Calculated properties

RPBE predicts that GaInPAs in R3m has a cell volume per atom of 26 Å³/atom.

PET-MAD-S 1.6 (machine-learned potential) gives CuPt-ordered Ga2PAs a formation energy per atom of -0.5 eV/atom.

LDA predicts that Cd4SSeTe2 in C2/m has a ρ of 7.255 g/cm^3, a mean nearest-neighbour distance of 2.788 angstrom, a lattice parameter a of 13.61 angstrom, a b-axis length of 4.009 angstrom, a cell length c of 6.950 angstrom and a cell angle beta (conventional cell) of 99.86 degrees.

PBE+D3(BJ) predicts that MoTaN2Br2 in P-6m2 has a cell volume per atom of 15 Å³/atom.

PBEsol predicts that YLaS3 in P3m1 has an elastic stiffness c13 of 55.65 GPa, an elastic stiffness c33 of 64.03 GPa, an elastic stiffness c44 of 42.44 GPa, a Poisson's ratio (Voigt–Reuss–Hill average) of 0.372, a polycrystalline P-wave velocity of 4.506 km/s and a S-wave velocity of the polycrystalline material of 2.034 km/s.

MACE-MPA-0 (machine-learned potential) gives TiTaHf2O8 in Pm an isotropic shear modulus μ (Hill approximation) of 55.01 GPa, a Young's modulus (Voigt–Reuss–Hill average) of 147.2 GPa, a Poisson's ratio (Voigt–Reuss–Hill average) of 0.338, a polycrystalline P-wave velocity of 5.013 km/s, a S-wave velocity of the polycrystalline material of 2.479 km/s and a Debye temperature from elastic constants of 372.1 K.

LDA gives TiZrCl8 in P2 ((001)-plane biaxial strain: +1.5%, cell clamped out of plane) (remark: doubtful) a CBM effective mass of 5.49 m0.

PBEsol predicts that cubic Cs3AlF6 in Fm-3m (-0.5% uniaxial strain along [110]) has a calculated bandgap of 6.5 eV.

PBEsol predicts that Cd5MgSe3Te3 in P3m1 (+0.5% [0001] uniaxial strain) has a cell volume per atom of 31 Å³/atom.

rev-vdW-DF2 gives hexagonal BN ((0001) plane strained biaxially by +1.2%) a lattice parameter a of 2.540 angstrom, a cell length c of 6.561 angstrom, a ρ of 2.248 g/cm^3, a mean nearest-neighbour distance of 1.467 angstrom, a shortest N–neighbor distance in the first coordination shell of 1.467 angstrom and a largest N–ligand distance in the first coordination shell of 1.467 angstrom. As measured, unstrained BN (hexagonal (h-BN), P63/mmc) has a = 2.504, c = 6.666 Å. As measured, unstrained BN (hexagonal, P63/mmc) has a density of 2.26 g/cm³.

MACE-MPA-0+D3(BJ) (machine-learned potential) gives TiSiO4 in P63mc (remark: without LO-TO splitting) a highest Γ-point phonon frequency of 1076 1/cm.

PBE+D3(BJ) gives W3TaSe5Te3 in Pm (+0.75% [100] uniaxial strain) a lattice parameter a of 5.924 angstrom, a b-axis length of 3.392 angstrom, a cell length c of 13.12 angstrom, a ρ of 9.508 g/cm^3, a mean nearest-neighbour distance of 2.594 angstrom and a shortest Te–neighbor distance in the first coordination shell of 2.722 angstrom.

PBEsol gives rocksalt SnTe ((001) plane strained biaxially by -3%) a ρ of 6.997 g/cm^3, a mean nearest-neighbour distance of 3.049 angstrom, a shortest Te–neighbor distance in the first coordination shell of 3.049 angstrom, a largest Te–ligand distance in the first coordination shell of 3.144 angstrom and a strain perpendicular to the (001) plane of 0.032 %. Experiment gives unstrained SnTe (Fm-3m) a density of 6.15 g/cm³ (solid at the melting point).

PET-OMat-S (machine-learned potential) predicts that ZnAuLa2 in P4/mmm ((001) plane strained biaxially by +2.4%) has a cell volume per atom of 27 Å³/atom.

PBE gives Fe4HfAs2 in P42/mnm a lattice parameter a of 6.989 angstrom and a cell length c of 3.859 angstrom.

PET-OMat-S (machine-learned potential) predicts that Li2N2S3O3 in C2 (+2% uniaxial strain along [100], other dimensions held) has an elastic strain energy of 0.570 meV per atom and a uniaxial tensile stress (negative in compression) of 0.583 GPa.

HSE06 gives InScGa2O6 in R3 a calculated lowest direct bandgap of 4.591 eV.

mBJ predicts that MgSiO3 ilmenite (remark: doubtful) has a hole effective mass (harmonic mean over directions) of 3.089 m0.

rev-vdW-DF2 gives TaC in R3m a N(E) within ~0.2 eV of EF of 0.348 states/eV per atom and an average vF of 3.193 10⁵ m/s.

AM05 gives AlMoN2 in P63/mmc a N(E) within ~0.2 eV of EF of 0.305 states/eV per atom.

r2SCAN predicts that a 2D slab of PtSnTe4 has an ionization potential (IP) of 4.9 eV.

PBE predicts that Cu4CaLi in Cmmm ((100) plane strained biaxially by +1.5%) has a N(E) within ~0.2 eV of EF of 0.395 states/eV per atom, an elastic strain energy of 1.810 meV per atom and a ⟨σ∥⟩ (tension positive) of 1.228 GPa.

PBE predicts that TiVCN in P4/mmm has a N(E) within ~0.2 eV of EF of 0.561 states/eV per atom and an average vF of 4.673 10⁵ m/s.

SevenNet-0 (machine-learned potential) gives In3Cu3VTi in P4mm (remark: doubtful: it relaxed to a cell whose proportions differ from the given one's by over 8%) a formation energy per atom of 0.0 eV/atom.